- ZnMnPa2O8 [C2, #5]: r2SCAN mean Bader atomic volume of zinc 9.0 Å³, mean Bader atomic volume of manganese 7.1 Å³, mean Bader atomic volume of protactinium 14.8 Å³, mean Bader atomic volume of oxygen 11.9 Å³
- Ba2Mg4Ge3Bi [P-4m2, #115]: r2SCAN Drude plasma frequency 4.32 eV, RMS Fermi velocity 10.8 ×10⁵ m/s, ρ0λ product 33.6 ×10⁻¹⁶ Ω m², ħω_p,min 0.31 eV, largest principal plasma frequency 5.29 eV, ρλ product along the best axis 22.5 ×10⁻¹⁶ Ω m²
- Ca2Cu7Zn [P-4m2, #115]: r2SCAN Zn NQCC (absolute value) 4.59 MHz, highest Zn NQR frequency 1.38 MHz
- La3PS6 [Cmc21]: r²SCAN+rVV10 lanthanum 5d occupation number per atom 1.7, lanthanum 4f occupation number per atom 0.2, occupied La 4f band centre relative to the VBM -1.48 eV, phosphorus 3p occupation number per atom 2.8, sulfur 3p occupation number per atom 4.7, occupied S 3p band centre relative to the VBM -2.28 eV